Calculated properties

With r²SCAN+D3(BJ)-ATM, we obtain for Se substituting for V in InVO4 [Cmcm] (1 in 6) (remark: doubtful: it includes the strain energy of another functional's geometry) a substitutional energy of 7.76 eV. Calculations on a (001) slab of orthorhombic intermetallic ScHfZr2 [Pnma] (6.4 Å film) with r²SCAN+SOC yield a WF of 3.20 eV. Calculations on Bi substituting for Al in Al [I4/mmm] (1 in 36) with r²SCAN+SOC yield a density of states within about 0.4 eV of the Fermi energy of 0.368 states/eV per atom. With r2SCAN meta-GGA, we obtain for the neutral point defect Vac_Si in tetragonal LaIrCoSi2 (lanthanum iridium cobalt silicide) [I-4m2] (25-atom cell, from the pure elements) an energy of formation of 3.39 eV. With r2SCAN meta-GGA, we obtain for tetragonal MgCu2SiSe4 [I-42m] an average electron effective mass of 0.16 m_e. With GGA-PBEsol, we obtain for the point defect P_N (site 6 of 6) in monoclinic YTa3N6 (yttrium tantalum nitride) [P21/m] (1 in 24) a computed HOMO-LUMO gap of 0.178 eV and a computed largest gap near EF of 0.257 eV. Calculations on a (010) slab of orthorhombic Sr2GeO4 [Fddd] (10.4 Å film) with r²SCAN+D3(BJ)-ATM yield an ionisation energy of 5.36 eV. With PBEsol+DMFT, we obtain for Zn substituting for Cu (site 2 of 2) in Rb2Cu2TiTe4 [C222] (1 in 8) a largest local d moment surviving at long times in the paramagnet of 0.637 μ_B and a maximum short-time (τ = 0) d-shell moment of 1.620 μ_B. Calculations on trigonal SrBi2O6 (strontium bismuth oxide) [P-31m] with r2SCAN meta-GGA yield a computed HOMO-LUMO gap of 1.792 eV. With GGA-PBEsol, we obtain for a (100) slab of tetragonal intermetallic YPdBi2 [P4/nmm] (9.2 Å film) a density of states within about 0.2 eV of the Fermi energy of 0.523 states/eV per atom. With MGGAC, we obtain for a two-dimensional (2D) nanosheet of CdI2-type CaI2 [P-3m1] (1 layer) an average electron effective mass of 0.66 m_e. With r²SCAN+SOC, we obtain for Sn substituting for Al in Ga3AlPAs3 [Pc] (1 in 4) (remark: doubtful: it includes the strain energy of another functional's geometry) a substitutional energy of 1.42 eV. Calculations on Nb substituting for Cu in Au3Cu [Pm-3m] (1 in 8) with r2SCAN meta-GGA yield a lattice constant a of 4.030 Å, an average bond length at the dopant site (12 nearest neighbors) of 2.866 Å and a change in average atomic volume of 1.336 %. Calculations on hexagonal V4InAlC2 (vanadium indium aluminum carbide) [P-6m2] with HSE06 hybrid DFT (remark: doubtful: it includes the strain energy of another functional's geometry) yield a formation energy per atom of -0.54 eV per atom. Calculations on the point defect Mn_Fe in cubic intermetallic FeIr3 [Pm-3m] (1 in 8) with PBEsol+DMFT yield a largest local d moment surviving at long times in the paramagnet of 1.744 μ_B and a maximum short-time (τ = 0) d-shell moment of 2.682 μ_B. Calculations on a two-dimensional (2D) nanosheet of monoclinic Sb2SSeTe [Cm] (1 layer) with r²SCAN+D3(BJ) yield a formation energy per atom of -0.16 eV per atom. With TASK, we obtain for the (11-20) surface of KRhSe2 [R-3m] (7.7 Å film) a computed energy gap of 0.72 eV. Calculations on Fe3CoNi [R3m] with EAM (force field) (remark: not the ground state) yield a volume of 11.4 Å³ per atom. With PET-OMAD-S (machine-learned potential), we obtain for the neutral point defect Pd_Hf in tetragonal intermetallic Hf2Pd9Sn [P4/mmm] (24-atom cell, from the pure elements) an energy of formation of 3.45 eV. Calculations on a (100) slab of tetragonal TiCuGeSi [P4/nmm] (5.4 Å film) with GGA-PBEsol yield a density of states within about 0.2 eV of the Fermi energy of 0.703 states/eV per atom. With ωB97X, we obtain for triclinic SrMg5SeS5 [P1] (remark: doubtful: it includes the strain energy of another functional's geometry) an energy of mixing ΔE_mix (reference states: SrMg5Se6 and SrMg5S6, both in space group C2/m) of 7.127 meV per atom. Calculations on V substituting for Ag in AgInSe2 [R-3m] (1 in 7) with r²SCAN+D3(BJ)-ATM (remark: doubtful: the moment doesn't fit the electron count, so bands are partly filled on this k-mesh) yield a total spin magnetic moment of the cell of 2.969 μ_B and a highest spin moment of any atom of 2.641 μ_B. Calculations on the neutral point defect H_i in tetragonal intermetallic Ca2Ir4ZnGa3 [P-4m2] (40-atom cell) with r²SCAN+D3(BJ) yield a density of states within about 0.4 eV of the Fermi energy of 0.354 states/eV per atom. With DFT-LDA, we obtain for the neutral point defect Vac_Y (next to 4 Ge and 8 Zn) in orthorhombic Y2Zn3Ge (yttrium zinc germanide) [Fmmm] (36-atom cell) a density of states within about 0.4 eV of the Fermi energy of 0.517 states/eV per atom. With GGA-PBEsol, we obtain for orthorhombic Pt3ZnPbSb (platinum zinc lead antimonide) [Amm2] a density of states within about 0.4 eV of the Fermi energy of 0.354 states/eV per atom, a Hill-averaged shear modulus GH of 38.97 GPa, an E_VRH of 106.0 GPa, a highest Gamma-point phonon wavenumber of the calculated cell of 202.6 1/cm, an energy of mixing ΔE_mix (reference states: Pt3ZnSb2 and Pt3ZnPb2, both in space group Cmcm) of 1.942 meV per atom and a Poisson's ratio (Voigt–Reuss–Hill average) of 0.360. Calculations on the point defect Ta_U in orthorhombic UMoB4 (uranium molybdenum boride) [Cmmm] (1 in 4) with GGA-PBEsol (remark: doubtful) yield a total spin magnetic moment of the cell of 0.000 μ_B. With optB86b-vdW, we obtain for a two-dimensional (2D) nanosheet of monoclinic Mo3S2SeTe3 [Cm] (1 layer) (remark: doubtful) a conduction band minimum below the vacuum level of 4.30 eV. With GGA-PBEsol, we obtain for a (101) slab of tetragonal CaCo2As2 (calcium cobalt arsenide) [I4/mmm] (11.0 Å film) a WF of 4.60 eV. With r2SCAN meta-GGA, we obtain for a (100) slab of tetragonal intermetallic Ir3Zn [I4/mmm] (5.7 Å film) a surface formation energy of 2.68 J/m^2. With r²SCAN+D3(BJ), we obtain for the point defect Zn_Al (next to 1 In and 3 Se) in trigonal InGa2AlSe4 (indium gallium aluminum selenide) [P3m1] (1 in 6) (remark: doubtful) a total spin magnetic moment of the cell of 0.125 μ_B and a highest spin moment of any atom of 0.014 μ_B. With r2SCAN meta-GGA, we obtain for orthorhombic intermetallic Mg4YAg [Pmma] a volume of 23.2 Å³ per atom. With r²SCAN+rVV10, we obtain for a (110) slab of β-Sr2GeN2 (9.7 Å film) a conduction band minimum below the vacuum level of 2.14 eV.